Computed values

When a-Hf17.4Al12.8Ta4.5O65.3 is calculated with r2SCAN+rVV10 (remark: a learned potential made the glass), the density is 7.518 g/cm³, the Young's modulus is 142 GPa, the mean coordination of the cations is 5.75, the mean bond length is 2.002 Å and the formation energy is -3.45 eV/atom.

When a-Ta11.9Te19.4O68.7 is calculated with r2SCAN meta-GGA (remark: a learned potential made the glass), the static dielectric constant is 21.7.

When a-Hf16.8Ti15.1La1.7O66.4 is calculated with r2SCAN meta-GGA (remark: a learned potential made the glass), the static dielectric constant is 23.6.

We ran r2SCAN+rVV10 on a-Ta24.4Pb7.3O68.3 (remark: a learned potential made the glass) and found that its density is 7.772 g/cm³, its Young's modulus is 68.7 GPa, its mean coordination of the cations is 5.70, its mean bond length is 2.103 Å and its formation energy is -2.80 eV/atom.